Computed values

the reactant complex of the gas-phase protolysis Cu(iPr-amd) + (CH3)2NNH2 → Cu(CH3N(CH3)NH) + HiPr-amd (singlet; HiPr-amd: N,N'-diisopropylacetamidine, iPr-amd: N,N'-diisopropylacetamidinate) was studied in ωB97X-D3(BJ), where its entropy at 298 K and 1 bar relative to the separated reactants equals -189.5 J/(mol K) and its total Hirshfeld charge on the first reactant's atoms equals -0.15 e. Within ωB97X-D3(BJ), the reactant complex of the gas-phase abstraction SiH(N(CH3)2)3 + Cl → Si(N(CH3)2)3 + HCl (2S+1 = 2) is found to have an entropy at 298 K and 1 bar relative to the separated reactants of -118.4 J/(mol K), a Si-Cl distance (additional bond between the two reactants) of 3.07 Å, a Si-Cl Mayer bond order (additional bond between the two reactants) of 0.13, a N-Cl distance (additional bond between the two reactants) of 2.41 Å, a N-Cl Mayer bond order (additional bond between the two reactants) of 0.42 and a total Hirshfeld charge on the first reactant's atoms of 0.27 e.